Simulation summary

## amorphous GeSe2, one N2 molecule
r²SCAN on r²SCAN+rVV10 geometries results
remark: not checked against measurements; a learned potential made the glass; in some cells counted from a lower form of the glass
insertion energy at the most favorable site (from the gas phase, negative when bound, median across 5 cells): 0.02 eV